Computed values

1. rutile GeO2 (space group No. 136), Au atom occupying a Ge lattice site, substitution level 1/8: r2SCAN+rVV10 computed electronic gap between occupied and empty levels 0.000 eV
2. KAg3ZrSe4 (space group No. 215), S atom occupying a Se lattice site, substitution level 1/16: r2SCAN+D3(BJ)-ATM substitution energy -0.33 eV